Calculated properties

reduced-density amorphous InGaZnO$_{4}$ (ρ = 5.53 g cm⁻³), O atom (bonded to 3 Ga; 3.86 Å from the defect) at interstitial H (charge +1; as a hydroxyl; nearest metals In at 2.6 Å, Ga at 2.6 Å, In at 3.0 Å, Ga at 3.0 Å and Zn at 3.5 Å) by r²SCAN (remark: not checked against measurements; a learned potential made the glass; includes a lasting rearrangement of the glass; without the cell's charged background, about 0.2 eV higher per unit of positive charge; with the core hole its sign may differ) → initial-state O 1s binding-energy shift (relative to its element's mean in the defect-free film) -0.18 eV, initial-state O 1s binding-energy shift (relative to the same atom without the defect) -0.02 eV